First-principles data

AlSi8As [Pmn21] / HSE06 / computed band gap 1.21 eV
Pb2HfSe4 [Pbam] / HSE06 / computed band gap 1.51 eV
SiS$_{2}$F$_{12}$ [R$\bar{3}$] / HSE06 / computed band gap 6.90 eV
InGeTe$_{2}$ [R$\bar{3}$m] / r²SCAN+rVV10 / computed band gap 0.00 eV